Al₅Cu₁₂In₆S₂₄Tl (space group #5), light: sun, lifetime: 1, gap: own, bands: semilocal by AMSET (on r2SCAN's bands) → electron drift mobility in the PV cell 367.5 cm²/Vs, hole mobility μ_p in the solar cell 19.7 cm²/Vs
Cu2CdGe3S8 (space group P-4), light: sun, lifetime: 1, gap: HSE06, bands: semilocal by AMSET (on r2SCAN's bands) → electron drift mobility in the PV cell 115.2 cm²/Vs, hole mobility μ_p in the solar cell 8.5 cm²/Vs